* GaBP2 (space group P-4m2): PBEsol E_form -0.2 eV per atom
* Ru2GeTi (space group P4/mmm): r2SCAN E_form -0.6 eV per atom